DFT results

compound & method & density of electronic states g(E) within roughly 0.2 eV on either side of the Fermi level [states/eV per atom] & mean Fermi velocity ⟨v$_{F}$⟩ [10⁵ m/s] \\
\hline
B2 AuZn & revPBE & 0.233 & 15.25 \\